compound; space group; case; method; remark; result
ZrSiO4; I41/amd; Al on Si's site next to Al on Si's site, charge -1, spin 1/2, about Cs symmetry, nucleus: O with 1 Si at 1.63 Å and 2 Zr at 2.13 to 2.32 Å, 2.79 Å from the atom with the most spin, mean of 2 alike; r²SCAN on HSE06 geometries; this charge is never the stable one; atomic spin population (Voronoi partitioning) 0.036 electrons
Ti-alloyed polar Pca2₁ ZrO₂ with Ti on 12.5% of cation sites; -; in-plane cell vectors of the polar phase's (001) plane scaled by +2% biaxial strain, own orientation of lowest energy, one special quasi-random Zr₂₈Ti₄O₆₄ cell; r2SCAN; not checked against measurements; "min(a_pc, b_pc, c_pc) 5.000 Å; second-longest pseudocubic lattice parameter 5.130 Å; long-axis lattice parameter of the pseudocubic cell 5.401 Å"